Compound & Space group & Functional & Remark & Result \\
\hline
Hf2RuNi & P4/mmm & GGA-PBE & - & lowest zone-centre optic mode frequency (negative when imaginary) 82.22 cm^-1 \\
PtPdSi & I-4m2 & GGA-PBEsol & - & lowest zone-centre optic mode frequency (negative when imaginary) 175.4 cm^-1 \\
Bi2Sb2STe5 & Cm & PET-MAD-S 1.6 (machine-learned potential) & - & lowest zone-centre optic mode frequency (negative when imaginary) -34.48 cm^-1 \\
ordered ZnSe0.6Te0.4 & Imm2 & Stillinger-Weber (force field) & - & lowest zone-centre optic mode frequency (negative when imaginary) 62.65 cm^-1 \\
MgCdZnO3 & P3m1 & GGA-PBEsol & - & lowest zone-centre optic mode frequency (negative when imaginary) 103.8 cm^-1 \\
CoPtSi2 & Pmc21 & GGA-PBEsol & - & lowest zone-centre optic mode frequency (negative when imaginary) 93.36 cm^-1 \\
ordered InP0.8As0.2 & R3m & PET-OMat-S (machine-learned potential) & - & lowest zone-centre optic mode frequency (negative when imaginary) 35.34 cm^-1 \\
IrPd2 & Cmmm & PET-OMat-S (machine-learned potential) & - & lowest zone-centre optic mode frequency (negative when imaginary) 104.9 cm^-1 \\
AgBiO2 & Pmc21 & GGA-PBE & doubtful & lowest zone-centre optic mode frequency (negative when imaginary) -77.51 cm^-1; ε∞ (isotropic average) 8.293; direction-averaged n(0) 2.880 \\
MoGeSi & Pnma & MACE-MPA-0 (machine-learned potential) & - & lowest zone-centre optic mode frequency (negative when imaginary) 109.2 cm^-1 \\
ordered In0.2Al0.8Sb & Imm2 & GGA-PBE & - & lowest zone-centre optic mode frequency (negative when imaginary) 40.82 cm^-1 \\
PtPdSi2 & P21/m & PET-OMat-S (machine-learned potential) & - & lowest zone-centre optic mode frequency (negative when imaginary) 45.08 cm^-1 \\
RuFe2Ni & P4/mmm & MACE-MPA-0 (machine-learned potential) & - & lowest zone-centre optic mode frequency (negative when imaginary) 135.6 cm^-1 \\
Sc2InAl2N5 & C2/m & GGA-PBEsol & - & lowest zone-centre optic mode frequency (negative when imaginary) 161.4 cm^-1; ε∞ (isotropic average) 7.884; direction-averaged n(0) 2.808 \\
Hf4ZrS10 & C2/m & SevenNet-0+D3(BJ) (machine-learned potential) & - & lowest zone-centre optic mode frequency (negative when imaginary) 50.87 cm^-1 \\
TiSiO4 & Cmmm & SevenNet-0 (machine-learned potential) & - & lowest zone-centre optic mode frequency (negative when imaginary) 163.4 cm^-1 \\